First-principles data

DFT (r2SCAN) gives rhombohedral Zn2Pt4Pd (R-3m) an interband ε2 (3 eV) of 11 and an interband ε2 (5 eV) of 6.1.
When ZnSb2O6 (ordoñezite, P42/mnm) is measured, the density is 6.635 g/cm³. DFT (r2SCAN) gives trigonal ZnSb2O6 (P-31m) a shear modulus of 58.4 GPa, a Young's modulus of 154 GPa, a Poisson ratio of 0.32, a density of 6.42 g/cm³, a hydrostatic bulk modulus of 133 GPa and a universal anisotropy index of 1.3.
r2SCAN+rVV10 gives orthorhombic CuLa4Te3 (Cmmm) an elastic constant (C44) of 14.4 GPa, an elastic constant (C55) of 51.8 GPa and an elastic constant (C66) of 16.9 GPa.
DFT (r2SCAN) predicts that hexagonal La3N2Cl (P63/mmc) has an electrons per atom (filled shells, Cl 3p) of 5.4 and a band centre from the Fermi level (filled shells, Cl 3p) of -6.99 eV.
DFT (r2SCAN) predicts that orthorhombic Ru2NaO4 (Pnma) has a shear modulus of 70.3 GPa, a Young's modulus of 186 GPa, a Poisson ratio of 0.32, a density of 6.46 g/cm³, a hydrostatic bulk modulus of 173 GPa and a universal anisotropy index of 0.11.
r2SCAN+rVV10 gives monoclinic CuBiO2 (P21/m) a hydrostatic bulk modulus of 52.9 GPa.
DFT (r2SCAN) gives tetragonal Zn4ZrY5 (P4/mmm) a mean Bader charge (Y) of 1.39 e, a mean Bader charge (Zr) of -0.98 e and a mean Bader charge (Zn) of -1.49 e.
DFT (r2SCAN) predicts that trigonal NpMnKO6 (P312) has a calculated least direct gap of 1.04 eV and a calculated band gap with spin-orbit coupling of 0.76 eV.
DFT (r2SCAN) gives Sr9CaSi6 (I4/m) a colour CIELAB (L*) of 73, a colour CIELAB (a*) of -3, a colour CIELAB (b*) of -2 and a colour CIELAB (C*) of 4.
hybrid DFT (HSE06) gives orthorhombic CaSn2O10P2 (Fddd) a calculated band gap of 4.44 eV.
DFT (r2SCAN) predicts that rhombohedral Zn3Ba2KF12 (R-3m) has a net moment of 0.06 μB/atom.
r2SCAN+rVV10 predicts that triclinic C14H14Cl4O (P-1) has an electrons per atom (filled shells, C 2p) of 2.7, a band centre from the valence band top (filled shells, C 2p) of -4.86 eV, an electrons per atom (filled shells, H 1s) of 0.7, a band centre from the valence band top (filled shells, H 1s) of -5.02 eV, an electrons per atom (filled shells, O 2p) of 4.6 and a band centre from the valence band top (filled shells, O 2p) of -3.56 eV.
DFT (r2SCAN) predicts that the 119Sn Mössbauer spectrum of orthorhombic Sn2PdRh3 (Pmc21) has a mean isomer shift against CaSnO3 or SnO2 of 1.42 mm/s.
DFT (r2SCAN) gives tetragonal CuPdCaSi2 (I-4m2) (remark: metallic, and in good metals electrons carry most of the heat) a bulk over shear modulus of 2.11, a longitudinal sound speed of 5.81 km/s, a transverse sound speed of 3.13 km/s, a mean sound speed of 3.49 km/s, a Debye temperature of 406 K and a minimum lattice thermal conductivity of 1.0 W/(m K).
DFT (r2SCAN) gives Y3Ni6Zn5 (Immm) a states at the Fermi level of 0.62 per eV per atom.
DFT (r2SCAN) gives orthorhombic PtZrMg (Pnma) a mean Bader basin volume (Mg) of 5.9 Å³, a mean Bader basin volume (Zr) of 15.8 Å³ and a mean Bader basin volume (Pt) of 35.6 Å³.
DFT (r2SCAN) gives orthorhombic Cu5Pd6Co (Immm) a nearest neighbours (Co–Pd) of 2.58 Å and a nearest neighbours (Pd–Cu) of 2.58 Å.
DFT (r2SCAN) predicts that tetragonal Ag3Ti2 (P4/nmm) has a mean Bader charge (Ti) of 1.06 e and a mean Bader charge (Ag) of -0.70 e.
r2SCAN+rVV10 predicts that monoclinic C15H17F2NO2 (P21) has a mean Bader basin volume (C) of 8.8 Å³, a mean Bader basin volume (H) of 6.5 Å³, a mean Bader basin volume (O) of 15.2 Å³, a mean Bader basin volume (N) of 10.1 Å³ and a mean Bader basin volume (F) of 15.8 Å³.
hybrid DFT (HSE06) predicts that orthorhombic CrYS3 (Pnma) has a calculated band gap of 1.34 eV.
DFT (r2SCAN) gives rhombohedral Mo7Sc6 (R-3m) a nearest neighbours (Mo–Mo) of 2.65 Å, a nearest neighbours (Sc–Sc) of 2.88 Å and a nearest neighbours (Sc–Mo) of 2.98 Å.
r2SCAN+rVV10 gives triclinic C2H8Li2N10O3 (P-1) an electrons per atom (filled shells, C 2p) of 2.1, a band centre from the valence band top (filled shells, C 2p) of -6.42 eV, an electrons per atom (filled shells, O 2p) of 5.1, a band centre from the valence band top (filled shells, O 2p) of -4.43 eV, an electrons per atom (filled shells, N 2p) of 3.4 and a band centre from the valence band top (filled shells, N 2p) of -4.54 eV.
DFT (r2SCAN) gives BaAuGaGe2 (I-4m2) a states at Fermi level with spin-orbit coupling of 0.25 per eV per atom.
DFT (r2SCAN) gives orthorhombic In4Pt4La3 (Immm) an elastic constant (C44) of 22.7 GPa, an elastic constant (C55) of 11.8 GPa and an elastic constant (C66) of 63.1 GPa.
DFT (r2SCAN) predicts that Eu2Ni2Al3 (C2/m) has a volume of 19.4 Å³/atom.
r2SCAN+rVV10 predicts that C2H6N8O3Pb (P21/c) has an energy of formation of -0.35 eV/atom.
DFT (r2SCAN) predicts that orthorhombic Al3Zn (Cmmm) has a unscreened plasma energy of free electrons of 10.55 eV, a least unscreened plasma energy over polarisations of 10.47 eV, a lowest plasmon of 15.61 eV, a plasmonic quality −ε1/ε2 at 633 nm of 1.1, a sunlight absorbed by an opaque piece of 11 % and a daylight through a 10 nm film of 7 %.
DFT (r2SCAN) gives AgBiIn4S8 (R3m) a mean Bader charge (Ag) of 0.47 e, a mean Bader charge (Bi) of 1.39 e, a mean Bader charge (In) of 1.43 e and a mean Bader charge (S) of -0.95 e.
DFT (r2SCAN) gives alpha-PdCl2 a r2SCAN gap without the coupling of 0.99 eV.
r2SCAN+rVV10 gives rhombohedral GaIrCaBa (R3m) a unscreened plasma energy of free electrons of 2.27 eV, a least unscreened plasma energy over polarisations of 2.21 eV, a lowest plasmon of 9.54 eV, a plasmonic quality −ε1/ε2 at 633 nm of 0.29, a sunlight absorbed by an opaque piece of 44 % and a daylight through a 10 nm film of 36 %.
DFT (r2SCAN) predicts that monoclinic Ga4Zn2Zr3 (C2/m) has a mean interband ε2 from 800 to 2500 nm of 27.
r2SCAN+rVV10 predicts that monoclinic Sc2HoRb3S6 (C2/m) has a volume of 24.9 Å³/atom.